| Compound | Space group | Case | experimental value | Functional | Remark | Result |
|---|---|---|---|---|---|---|
| ZrSi₄C₅ | #156 | - | - | r²SCAN | - | ρ_calc 3.819 g/cm3; mean NN distance 1.919 angstrom; a-axis lattice constant 3.159 angstrom; lattice parameter c 13.27 angstrom; average of the 4 shortest interatomic distances from the Zr site 2.128 angstrom |
| CO₂ | #136 | started as P41212 | CO2 (solid, Pa-3): density = 1.562 g/cm³ (194.65 K, dry ice) | r2SCAN+rVV10 | - | ρ_calc 1.806 g/cm3; mean NN distance 1.161 angstrom; lattice parameter c 4.602 angstrom; min. NN distance for C 1.161 angstrom |
| Nb₃Ta₂W₃ | #71 | - | - | r²SCAN | - | ρ_calc 14.45 g/cm3; mean NN distance 2.753 angstrom; a-axis lattice constant 3.246 angstrom; b lattice parameter 4.647 angstrom; lattice parameter c 18.16 angstrom; average of the 14 shortest interatomic distances from the Ta site 3.009 angstrom |
| Ce₂SeH₄ | #166 | - | - | GGA-PBEsol | - | ρ_calc 6.398 g/cm3; mean NN distance 2.374 angstrom; a-axis lattice constant 3.875 angstrom; lattice parameter c 21.75 angstrom; average of the 7 shortest interatomic distances from the Ce site 2.343 angstrom |
| Si2SO3 | Cc | P1 order with 54% unlike pairs | - | HSE | - | ρ_calc 2.327 g/cm3; mean NN distance 1.692 angstrom; a-axis lattice constant 9.168 angstrom; b lattice parameter 5.403 angstrom; lattice parameter c 8.625 angstrom; interaxial angle β in the conventional cell 114.5 ° |
| AuAgC₄P₄ | #13 | - | - | GGA-PBEsol | - | ρ_calc 3.458 g/cm3; mean NN distance 1.711 angstrom; a-axis lattice constant 6.165 angstrom; b lattice parameter 5.112 angstrom; lattice parameter c 14.81 angstrom; interaxial angle β in the conventional cell 101.3 ° |
| PtNi | P213 | - | - | r²SCAN | - | ρ_calc 15.55 g/cm3; mean NN distance 2.547 angstrom; a-axis lattice constant 4.768 angstrom; average of the 7 shortest interatomic distances from the Ni site 2.552 angstrom |
| Fe₇Ni₅ | #25 | - | - | GGA-PBEsol | - | ρ_calc 8.709 g/cm3; mean NN distance 2.422 angstrom; a-axis lattice constant 2.449 angstrom; b lattice parameter 7.324 angstrom; lattice parameter c 7.274 angstrom; average of the 12 shortest interatomic distances from the Fe site 2.499 angstrom |
| MnSb | Cmcm | - | MnSb (hexagonal, P63/mmc): density = 6.9 g/cm³ (298 K) | GGA-PBEsol | - | ρ_calc 7.801 g/cm3; mean NN distance 2.677 angstrom; a-axis lattice constant 3.987 angstrom; b lattice parameter 6.913 angstrom; lattice parameter c 5.458 angstrom; average of the 8 shortest interatomic distances from the Sb site 2.900 angstrom |
| ZrTiFe₂Ir₂In₂ | #115 | - | - | r²SCAN | - | ρ_calc 11.56 g/cm3; mean NN distance 2.704 angstrom; a-axis lattice constant 4.440 angstrom; lattice parameter c 6.300 angstrom; average of the 8 shortest interatomic distances from the In site 2.723 angstrom |
| C₃₈H₅₂N₂Te₂ | #2 | - | - | HSE06+D3 | - | ρ_calc 1.547 g/cm3; mean NN distance 1.142 angstrom; a-axis lattice constant 5.867 angstrom; b lattice parameter 11.71 angstrom; lattice parameter c 12.72 angstrom; average of the 2 shortest interatomic distances from the Te site 2.067 angstrom |
| Ga₆BAs₇ | #160 | - | - | r²SCAN | - | ρ_calc 5.260 g/cm3; mean NN distance 2.369 angstrom; a-axis lattice constant 3.930 angstrom; lattice parameter c 67.52 angstrom; average of the 4 shortest interatomic distances from the Ga site 2.430 angstrom |
| PrAg7O12 | Im-3 | - | - | r²SCAN | - | ρ_calc 7.465 g/cm3; mean NN distance 2.085 angstrom; a-axis lattice constant 7.852 angstrom; average of the 12 shortest interatomic distances from the Pr site 2.705 angstrom |
| In3Ga4AlAs8 | Pm | - | - | r²SCAN | - | ρ_calc 5.214 g/cm3; mean NN distance 2.487 angstrom; a-axis lattice constant 6.790 angstrom; b lattice parameter 4.112 angstrom; lattice parameter c 14.25 angstrom; interaxial angle β in the conventional cell 90.02 ° |
| CrGa₃ | #139 | - | - | r²SCAN | not the ground state | ρ_calc 7.302 g/cm3; mean NN distance 2.687 angstrom; a-axis lattice constant 3.801 angstrom; lattice parameter c 16.45 angstrom; average of the 12 shortest interatomic distances from the Ga site 2.762 angstrom |
| Au₁₂In₃Sb | #42 | - | - | r²SCAN | - | ρ_calc 15.68 g/cm3; mean NN distance 2.896 angstrom; a-axis lattice constant 9.495 angstrom; b lattice parameter 12.34 angstrom; lattice parameter c 10.23 angstrom; average of the 12 shortest interatomic distances from the In site 2.971 angstrom |
| PtNi₇ | #187 | - | - | GGA-PBEsol | - | ρ_calc 11.33 g/cm3; mean NN distance 2.475 angstrom; a-axis lattice constant 5.003 angstrom; lattice parameter c 4.095 angstrom; average of the 12 shortest interatomic distances from the Pt site 2.514 angstrom |
| MgSnO₃ | #127 | - | - | r²SCAN | - | ρ_calc 5.374 g/cm3; mean NN distance 2.072 angstrom; a-axis lattice constant 5.491 angstrom; lattice parameter c 3.915 angstrom; average of the 8 shortest interatomic distances from the Mg site 2.534 angstrom |
| CaAuIn₃ | #107 | - | - | r²SCAN | - | ρ_calc 7.654 g/cm3; mean NN distance 2.862 angstrom; a-axis lattice constant 4.442 angstrom; lattice parameter c 12.79 angstrom; d_avg (In site to first-shell neighbours) 2.995 angstrom |
| Pb₃STe₂ | #156 | - | - | GGA-PBEsol | - | ρ_calc 6.535 g/cm3; mean NN distance 2.998 angstrom; a-axis lattice constant 5.329 angstrom; lattice parameter c 18.78 angstrom; average of the 4 shortest interatomic distances from the Pb site 3.065 angstrom |
| LuCu2GeP | I4mm | - | - | GGA-PBEsol | - | ρ_calc 8.905 g/cm3; mean NN distance 2.462 angstrom; a-axis lattice constant 3.838 angstrom; lattice parameter c 10.27 angstrom; average of the 16 shortest interatomic distances from the Lu site 3.084 angstrom |
| Cu₅AgNi₂ | #139 | - | - | r²SCAN | - | ρ_calc 9.486 g/cm3; mean NN distance 2.494 angstrom; a-axis lattice constant 3.653 angstrom; lattice parameter c 14.24 angstrom; average of the 12 shortest interatomic distances from the Ag site 2.621 angstrom |
| Pb2SnNb3O9 | Cmmm | - | - | r²SCAN | - | ρ_calc 7.947 g/cm3; mean NN distance 2.193 angstrom; a-axis lattice constant 5.730 angstrom; b lattice parameter 17.21 angstrom; lattice parameter c 4.050 angstrom; average of the 6 shortest interatomic distances from the Nb site 2.026 angstrom |
| Zr₃S₂Se₂Te₂ | #156 | P3m1 order with 18% unlike pairs | - | r2SCAN+D3(BJ) | - | ρ_calc 5.123 g/cm3; mean NN distance 2.716 angstrom; a-axis lattice constant 3.714 angstrom; lattice parameter c 40.74 angstrom |
| P | Pa-3 | at 1.5 GPa | P (cubic P4, I-43m) at ambient pressure: density = 1820 kg/m³ (298 K) | r2SCAN+D3(BJ) | - | ρ_calc 3.718 g/cm3; mean NN distance 2.401 angstrom; shortest P–X distance (X in the first shell) 2.401 angstrom; largest P–ligand distance in the first coordination shell 2.401 angstrom; volumetric change -60.48 % |
| HfZr2PdNi3P4 | Pm | - | - | r²SCAN | - | ρ_calc 7.659 g/cm3; mean NN distance 2.387 angstrom; a-axis lattice constant 6.374 angstrom; b lattice parameter 3.725 angstrom; lattice parameter c 7.012 angstrom; interaxial angle β in the conventional cell 92.24 ° |
| Lu2S3 | Fddd | - | Lu2S3 (rhombohedral, R-3c): density = 6.26 g/cm³ (298 K) | r²SCAN | - | ρ_calc 6.145 g/cm3; mean NN distance 2.665 angstrom; a-axis lattice constant 7.738 angstrom; b lattice parameter 10.83 angstrom; lattice parameter c 23.02 angstrom; average of the 6 shortest interatomic distances from the Lu site 2.683 angstrom |
| Ta₃Nb₂Ni | #65 | - | - | r²SCAN | - | ρ_calc 13.01 g/cm3; mean NN distance 2.723 angstrom; a-axis lattice constant 4.564 angstrom; b lattice parameter 13.30 angstrom; lattice parameter c 3.310 angstrom; average of the 14 shortest interatomic distances from the Nb site 2.990 angstrom |
| Mg₆Pd₄ZnCdSi₄ | #8 | - | - | r²SCAN | - | ρ_calc 5.306 g/cm3; mean NN distance 2.615 angstrom; a-axis lattice constant 18.60 angstrom; b lattice parameter 4.264 angstrom; lattice parameter c 7.409 angstrom; interaxial angle β in the conventional cell 113.4 ° |
| LiNbCoAl | #129 | - | - | r²SCAN | - | ρ_calc 5.722 g/cm3; mean NN distance 2.566 angstrom |
| GaPdMn₂N | #123 | - | - | GGA-PBEsol | not the ground state | ρ_calc 8.302 g/cm3; mean NN distance 2.068 angstrom; a-axis lattice constant 3.680 angstrom; lattice parameter c 4.432 angstrom; average of the 2 shortest interatomic distances from the Ga site 2.216 angstrom |
| RhCo3C | Pm-3m | - | - | GGA-PBEsol | - | ρ_calc 9.352 g/cm3; mean NN distance 2.018 angstrom; a-axis lattice constant 3.728 angstrom; average of the 6 shortest interatomic distances from the C site 1.864 angstrom |